Computed values

Crystal & Case & Functional & Remark & Result \\
\hline
Cu(111) (clean surface) & ordered monolayer of the amine C8H19N (R-NH2 → RNH2*, R = octyl), 4.55 molecules per nm², 1 per cell & BEEF-vdW on rev-vdW-DF2 geometries & this kind of calculation missed its lab check; such changes were mostly too negative & change in work function on coating -2.74 eV \\
Si(111) surface whose outermost atoms are each bonded to one terminal H & ordered monolayer of the alkyne C6H10 (Si-H* + R-C≡CH → Si-CH=CHR*, R = butyl), 3.13 molecules per nm², 2 per cell & r2SCAN+rVV10 on rev-vdW-DF2 geometries & this kind of calculation missed its lab check; such changes were mostly too negative & change in work function on coating (the step in the vacuum level, with no band bending) -0.84 eV \\
W(110) (clean surface) & ordered monolayer of the phosphonic acid C6H7O3P (R-PO(OH)2 → RPO3H* + ½ H2, R = phenyl), 4.04 molecules per nm², 2 per cell & optB88-vdW on rev-vdW-DF2 geometries & this kind of calculation missed its lab check; such changes were mostly too negative; noisy by about 0.05 eV & change in work function on coating -2.97 eV \\
HfO$_2$($\bar{1}$11) (monoclinic, clean surface) & ordered monolayer of the thiol C6HF5S (R-SH → RS* + H*, R = pentafluorophenyl, H* on a surface anion), 3.44 molecules per nm², 3 per cell & BEEF-vdW on rev-vdW-DF2 geometries & this kind of calculation missed its lab check; such changes were mostly too negative & change in work function on coating (the step in the vacuum level, with no band bending) 1.01 eV \\